HISS predicts that orthorhombic Cs2Se(010) surface (Fdd2, no. 43) (film thickness 4.8 Å) has an ionization potential of 3.27 eV.
r2SCAN+D3(BJ) gives a neutral Ca interstitial in rhombohedral CaPS3 (R-3, no. 148) (40-atom simulation cell) a largest shift of a host atom of 0.378 Å.
PBEsol predicts that the (100) surface of CdZn4O5 (I-4) (7.3 Å film) has an electron affinity of 5.08 eV.
HSE06 gives a neutral In interstitial in rhombohedral ordered In0.375Ga0.5Al0.125N (R3m, no. 160) (48-atom simulation cell) a computed widest gap near the Fermi level of 0.610 eV and a computed gap between filled and empty levels of 0.000 eV.
HSE06 gives the (010) surface of VMo2 (Cmcm) (19.5 Å film) (remark: doubtful: it includes the strain energy of another functional's geometry) a surface energy of 3.32 J/m².
PBEsol+DMFT gives a neutral O vacancy (6-fold site) in MgCuO2 (Cmme) (32-atom cell) a largest lasting moment of a d shell in the paramagnet of 0.876 μB and a largest instantaneous moment of a d shell of 0.946 μB.
HSE06 gives Pd5Ag7Sn3Sb (Pm) a density of states within about 0.4 eV of the Fermi level of 0.315 states/eV per atom.
r2SCAN predicts that an In substitutional on Sn in monoclinic Cu2HgSnSe2Te2 (C2, no. 5) (doped with 25% indium) has a lattice constant a of 13.38 Å, a lattice constant b of 6.040 Å, a lattice constant c of 6.034 Å, a mean distance from the doped site to its 4 nearest neighbours of 2.703 Å and a change in volume per atom of -0.268 %.
PBEsol gives the (001) surface of CoRuP2 (P21/m) (11.5 Å film) a surface energy of 1.89 J/m².
WC predicts that a sheet of HfNbSnS6 (P312) (2 layers) has a density of states within about 0.2 eV of the Fermi level of 0.239 states/eV per atom.
r2SCAN gives a Cl substitutional on S (site 1 of 3) in trigonal ordered GeS0.5Se0.5 (P3m1, no. 156) (on 1 of 12 sublattice sites) (remark: doubtful: it includes the strain energy of another functional's geometry) a substitution energy of 0.41 eV.
PBEsol+D3(BJ) predicts that rhombohedral ordered Mg0.2Zn0.8S0.8Te0.2(11-20) surface (R3m, no. 160) (film thickness 7.9 Å) has an electron affinity of 3.16 eV.
PBEsol gives a neutral La vacancy (site 1 of 2) in MgLaSn (P63/mmc) (36-atom cell) a density of states within about 0.4 eV of the Fermi level of 0.598 states/eV per atom.
r2SCAN+SOC gives tetragonal ordered Ta0.125Nb0.875(100) surface (I4/mmm, no. 139) (film thickness 11.6 Å) (remark: doubtful: it includes the strain energy of another functional's geometry) a surface energy of 2.28 J/m².
PBEsol gives orthorhombic SmOF(100) surface (Pnma, no. 62) (film thickness 6.1 Å) a largest spin moment on one atom of 4.929 μB.
PBEsol predicts that a neutral Cu monovacancy in monoclinic HfPd5Cu2 (C2/m, no. 12) (32-atom supercell, referenced to the pure elements) has a defect formation energy of 1.21 eV.
MS-B86bl predicts that a neutral F interstitial in trigonal RbLiHgF6 (P312, no. 149) (27-atom simulation cell) has a density of states within about 0.4 eV of the Fermi level of 0.413 states/eV per atom.
optPBE-vdW gives orthorhombic AgSbS2 (Pnma, no. 62) a hole mass (harmonic mean over directions) of 1.442 m_e.
optPBE-vdW gives a W substitutional on Ta in tetragonal Ta4CuTe4Se4 (I-4m2, no. 119) (on 1 of 8 sublattice sites) a substitution energy of 0.71 eV.
r2SCAN+rVV10 gives a neutral Zn monovacancy (next to 2 Ni and 9 Zn) in orthorhombic NiZn6 (Cmcm, no. 63) (28-atom simulation cell) a density of states within about 0.4 eV of the Fermi level of 0.296 states/eV per atom.
r2SCAN+D3(BJ) gives a Ge substitutional on Ga (site 3 of 4) in orthorhombic ordered GaTe0.25Se0.75 (Pmn21, no. 31) (on 1 of 16 sublattice sites) a substitution energy of 1.83 eV.
OFR2 predicts that a Zr substitutional on Hf (11-fold site) in hexagonal Hf2Ge (P-62m, no. 189) (on 1 of 18 sublattice sites) has a density of states within about 0.4 eV of the Fermi level of 0.512 states/eV per atom.
LDA gives orthorhombic Sr2Sb2O7 (Cmc21, no. 36) (remark: doubtful: it includes the strain energy of another functional's geometry) an energy of formation of -2.28 eV per atom.
optB88-vdW predicts that a neutral Hg-on-Tl antisite in tetragonal HgTl2F2 (I4/mmm, no. 139) (25-atom supercell, referenced to the pure elements) (remark: doubtful: it includes the strain energy of another functional's geometry) has a defect formation energy of 1.77 eV.